Q: What does the study of doping limits (r2SCAN, against HSE06's band edges) give for Ca2 O8 Ti3 (C2/m)?
A: The n-type Fermi-level limit below E_C is -0.32 eV and the lowest Fermi level attainable by p-type doping, referenced to the VBM is 1.75 eV.

Task: estimate the r2SCAN result for double perovskite Sr2LuIrO6.
Answer: V/N 13.4 Å3/atom